Computed values

With rev-vdW-DF2, we obtain for MnHfO2Br2 (Pmm2) (+3.6% uniaxial strain along [010]) (remark: doubtful) a hole mass (harmonic mean over directions) of 1.887 m_e.
With MACE-MPA-0+D3(BJ) (machine-learned potential), we obtain for Zn3Cs2N2Se (P6/mmm) a formation energy of -0.11 eV per atom.
Calculations on GaInPSb (P3m1) ((0001) plane strained biaxially by +1.2%) with PBE+D3(BJ) yield an energy relative to the unstrained cell of 2.745 meV/atom and a mean in-plane stress, positive in tension of 1.510 GPa.
With r²SCAN, we obtain for rutile VO2 (P42/mnm) (pressurized to 3 GPa) a density of states within about 0.2 eV of the Fermi level of 0.449 states/eV per atom, a spin polarisation near the Fermi level of 100 % and a largest spin moment on one atom of 1.099 μB.
Calculations on Sn2GeTe3 (P-3m1) (uniaxial [0001] strain of -1%) with r²SCAN yield a volume of 30.3 Å³ per atom.
Calculations on CoMnSr2O6 (P4/mmm) (uniaxial [110] strain of -2%) with GGA-PBEsol yield a volume of 10.7 Å³ per atom.
Calculations on a two-dimensional crystal of Nb2SeTe3 (+1.6% uniaxial strain along the shortest lattice vector) with PET-OMAD-S (machine-learned potential) yield an energy relative to the unstrained cell of 1.605 meV/atom and a uniaxial stress, positive in tension of 0.760 N/m.
Calculations on K2NiF4-type CrSr2O4 with vdW-DF (remark: not the ground state) yield a magnetic moment of 0.00 μB per atom.
With GW (G0W0@PBE), we obtain for AlGaScN3 (P3m1) (lattice parameters set to ScInAlN3 values) a calculated smallest direct gap of 2.851 eV.
With GGA-PBE, we obtain for GaInSb2 (P3m1) (remark: doubtful) an elastic constant C44 of 18.38 GPa, a Poisson's ratio (Hill average) of 0.261, a Vickers hardness (empirical estimate) of 3.399 GPa, a longitudinal speed of sound in a polycrystal of 3.609 km/s, a transverse speed of sound in a polycrystal of 2.053 km/s and an elastic Debye temperature of 211.2 K.
Calculations on CSi3 (P3m1) (under biaxial strain of +1% in the (0001) plane, other dimensions fixed) with SevenNet-0 (machine-learned potential) yield an energy relative to the unstrained cell of 1.657 meV/atom and a mean in-plane stress, positive in tension of 1.851 GPa.
Calculations on Ge4SSe2Te (Pm) ((001) plane strained biaxially by +2%) with HSE06@PBE yield a calculated smallest direct gap of 1.284 eV.